When BiO$_{6}$ScSr$_{2}$ in R$\bar{3}$, no. 148 is calculated with DFT-r2SCAN, the volume is 14 Å³ per atom. We ran r²SCAN+rVV10 on C$_{26}$H$_{22}$Bi$_{2}$Br$_{6}$S$_{4}$ in P$\bar{1}$, no. 2 and found that its dE_g/dP is -43.2 meV/GPa, its calculated ∂E$_{g}$/∂(ln V) is 0.46 eV, its calculated volume deformation potential of the minimum direct band gap is 0.86 eV and its inverse volume compressibility is 10.7 GPa.